First-principles data

Q: What does HSEsol give for Rh1 Sb16 Si7 Zn8 (No. 82)?
A: The atomic volume is 26.6 Å^3/atom.

Task: estimate the r2SCAN result for Al1 Cu3 S4 (No. 215).
Answer: net magnetization 0.00 μB per atom

Q: What does the study of a defect in HSE06 (with r2SCAN's lattice and size correction) give for interstitial Cl in Cu2In2SeS3 (C2)?
A: The donor level below the CBM (HSE06) is 0.80 eV, the HSE06 defect acceptor level above the VBM is 0.75 eV and the depth of the deepest CTL from the closest band edge (HSE06 hybrid functional) is 0.45 eV.

Task: estimate the r2SCAN result for a L21 Co2ZnGe(331) slab.
Answer: vacuum work function 4.49 eV

Q: What does PBEsol give for CaGa2 (P63/mmc)?
A: The compression modulus is 55 GPa.

Q: What does r2SCAN give for the (111) surface of Sr2CaAlO4F (Fmmm)?
A: The ionization potential (IP) is 5.16 eV.

Task: estimate the r2SCAN+rVV10 result for Hg4 S1 Se3 (No. 115).
Answer: density 7.91 g/cm3, energy relative to competing phases 32 meV per atom, cohesive energy Ec 1.99 eV per atom and DOS(EF) 0.01 per eV per atom

Task: estimate the r2SCAN result for a half-Heusler TaRhSn(210) slab.
Answer: surface energy γ 2.15 J/m2

Q: What does HSE06 give for B2 C2 Ca1 (No. 140)?
A: The computed smallest direct gap is 1.66 eV, the density is 2.70 g/cm3 and the energy relative to competing phases is -61 meV per atom.

Task: estimate the r2SCAN result for Cu1 O6 Ru2 (No. 150).
Answer: atomic volume 10.0 Å^3/atom

Task: estimate the r2SCAN result for C2 Ta3 W1 (No. 164).
Answer: E_form -0.53 eV per atom

Task: estimate the HSE06 result for Cu1 Ge12 P3 Si16 (No. 1).
Answer: computed bandgap 0.59 eV